Simulation summary

| compound | space group | system | method | calculated band gap [eV] |
|---|---|---|---|---|
| Pd2P | Cmc21 | - | DFT-r2SCAN | 0.0 |
| Sc₅ZrN₆ | No. 12 | - | DFT-HSE06 | 0.0 |
| SrSiAs2O8 | - | (100) film, about 12 Å thick (on the ordered crystal's own axes), with Se for the outermost O | HISS | 0.2 |
| Ca₅LaN₄(100) | No. 12 | 7.6 Å film | DFT-HSE06 | 0.0 |
| V₄NiGa(010) | No. 65 | 6.2 Å film | HSE12 | 0.0 |
| Pd₄NiIn₅(110) | No. 123 | 4.5 Å film | DFT (LDA) | 0.0 |
| MgCd3Ga5 | Fmm2 | - | DFT-HSE06 | 0.0 |
| SrNiAl₂(11-20) | No. 166 | 10.4 Å film | DFT-HSE06 | 0.0 |